Computed values

At the PBEsol level, the (1 0 0) facet of GaSb [I-4m2, No. 119] (13.9 Å thin film) shows an E_vac − EF of 4.14 eV. In the lab, GaSb (F-43m) shows a work function of 4 eV (single crystal, (100) face, p-type).